* LiY2AuO2Te2 (P-4m2, #115): PBEsol (remark: without LO-TO splitting) top optical phonon 469 cm⁻¹
* Zr3N4 (C2/m): PBEsol energy of formation -1.7 eV per atom
* YIn2ScO6 (P1): vdW-DF3-opt1 computed band gap 2.5 eV
* YPdAs (F-43m, #216): r2SCAN (remark: doubtful) mean electron mass 0.09 electron masses
* Rb2TeO4 (rubidium tellurate) (I4/mmm, #139): r2SCAN (remark: doubtful: two programs disagree under PBEsol) static permittivity 14
* BaNiZnCl6 (P312, #149): r2SCAN density 3.362 g/cm³, mean distance to the nearest neighbour 2.490 Å, lattice constant a 6.364 Å, lattice constant c 6.675 Å, mean distance from the Cl site to its 2 nearest neighbours 2.435 Å
* Na2LaBiTe3S (Pm, #6): HSE06 (remark: doubtful) mean electron mass 0.26 electron masses
* Ba3Mg2As4 (C2/m, #12), at 3 GPa: r2SCAN longest distance from Ba to its first shell of neighbours 3.572 Å, change in volume -6.005 %